Computed values

Task: estimate the DFT (PBEsol) result for KGaTe2 [I-42d, #122].
Answer: wavenumber of the lowest-lying optical phonon at the Brillouin zone centre (negative if imaginary) 29.67 cm⁻¹